Calculated properties

We ran r²SCAN on the (02-21) face of Hf3Ta3Bi2 (space group R32) and found that its surface energy is 1.4 J/m².

We ran r²SCAN on the (110) face of L12 FeNi3 and found that its surface energy is 2.6 J/m².

When the (10-11) face of SbAsSe3 (space group P31) is calculated with r2SCAN+rVV10, the surface energy is 0.3 J/m².

We ran r²SCAN on the (0001) face of Mn3PdF8 (space group R-3) and found that its surface energy is 0.6 J/m².